r²SCAN run on SrCaO2 (P4/mmm) finished: square root of the c-axis mean-square displacement (MSD) of Sr at 298 K = 0.070 Å, √⟨u_⊥c²⟩ of Sr at 298 K = 0.069 Å, square root of the c-axis mean-square displacement (MSD) of Ca at 298 K = 0.082 Å, √⟨u_⊥c²⟩ of Ca at 298 K = 0.085 Å, square root of the c-axis mean-square displacement (MSD) of O at 298 K = 0.094 Å, √⟨u_⊥c²⟩ of O at 298 K = 0.090 Å
r²SCAN run on BaCu(PO4)F (P2_12_12_1) finished: RMS atomic displacement (Ba, a axis, 298 K) = 0.103 Å, √⟨u_b²⟩ of Ba at 298 K = 0.093 Å, square root of the c-axis mean-square displacement (MSD) of Ba at 298 K = 0.087 Å, RMS atomic displacement (Cu, a axis, 298 K) = 0.090 Å, √⟨u_b²⟩ of Cu at 298 K = 0.078 Å, square root of the c-axis mean-square displacement (MSD) of Cu at 298 K = 0.083 Å
r²SCAN run on AgTiTeO6 (C2/c) finished: RMS atomic displacement (Ag, a axis, 298 K) = 0.080 Å, √⟨u_b²⟩ of Ag at 298 K = 0.095 Å, square root of the c-axis mean-square displacement (MSD) of Ag at 298 K = 0.082 Å, RMS atomic displacement (Ti, a axis, 298 K) = 0.072 Å, √⟨u_b²⟩ of Ti at 298 K = 0.073 Å, square root of the c-axis mean-square displacement (MSD) of Ti at 298 K = 0.102 Å
r²SCAN run on Cu2ZnSiSe4 (Pmn21) finished: RMS atomic displacement (Si, a axis, 298 K) = 0.090 Å, √⟨u_b²⟩ of Si at 298 K = 0.089 Å, square root of the c-axis mean-square displacement (MSD) of Si at 298 K = 0.086 Å, RMS atomic displacement (Se, a axis, 298 K) = 0.097 Å, √⟨u_b²⟩ of Se at 298 K = 0.095 Å, square root of the c-axis mean-square displacement (MSD) of Se at 298 K = 0.092 Å
r²SCAN run on TbCuB5O10 (Ibam) finished: RMS atomic displacement (Tb, a axis, 298 K) = 0.079 Å, √⟨u_b²⟩ of Tb at 298 K = 0.069 Å, square root of the c-axis mean-square displacement (MSD) of Tb at 298 K = 0.054 Å, RMS atomic displacement (Cu, a axis, 298 K) = 0.103 Å, √⟨u_b²⟩ of Cu at 298 K = 0.065 Å, square root of the c-axis mean-square displacement (MSD) of Cu at 298 K = 0.061 Å
r²SCAN run on Al2CO (P-4m2) finished: square root of the c-axis mean-square displacement (MSD) of Al at 298 K = 0.068 Å, √⟨u_⊥c²⟩ of Al at 298 K = 0.062 Å, square root of the c-axis mean-square displacement (MSD) of C at 298 K = 0.074 Å, √⟨u_⊥c²⟩ of C at 298 K = 0.061 Å, square root of the c-axis mean-square displacement (MSD) of O at 298 K = 0.067 Å, √⟨u_⊥c²⟩ of O at 298 K = 0.068 Å
r2SCAN+rVV10 run on Rb3ZnBr5 (Pnma) finished: RMS atomic displacement (Br, a axis, 298 K) = 0.184 Å, √⟨u_b²⟩ of Br at 298 K = 0.182 Å, square root of the c-axis mean-square displacement (MSD) of Br at 298 K = 0.186 Å
r²SCAN run on Gd3AuO6 (P-1) finished: RMS atomic displacement (O, a axis, 298 K) = 0.085 Å, √⟨u_b²⟩ of O at 298 K = 0.084 Å, square root of the c-axis mean-square displacement (MSD) of O at 298 K = 0.097 Å